{"compound": "(010)-oriented MnK₂P₂ surface", "space_group": "Ibam, #72", "method": "PET-MAD, on structures that it relaxed and DFT didn't", "remark": "on (010), next to K, Mn and P", "activation energy for dissociative chemisorption of N₂(g) (ML potential energies and geometries) [eV]": 2.79, "dissociation barrier of adsorbed N₂ (MLIP, on MLIP-relaxed structures) [eV]": 2.93, "transition-state energy for N₂ dissociation (MLIP energies and geometries) [eV]": 2.791, "machine-learned force field (MLFF) energy of side-by-side N₂ dissociation products at MLFF-optimized geometries [eV]": 0.81}
{"compound": "Mn5GeB2", "space_group": "I4/mcm", "system": "(001) surface", "method": "PET-MAD, on structures that it relaxed and DFT didn't", "remark": "on (001), with the saddle 1.18 eV below the gas", "activation energy for dissociative chemisorption of N₂(g) (ML potential energies and geometries) [eV]": 0.00}
{"compound": "(11-22)-oriented Sn₃Zr₅S surface", "space_group": "P6₃/mcm, #193", "method": "PET-MAD, on structures that it relaxed and DFT didn't", "remark": "on (11−22), with the saddle 1.31 eV below the gas", "activation energy for dissociative chemisorption of N₂(g) (ML potential energies and geometries) [eV]": 0.00}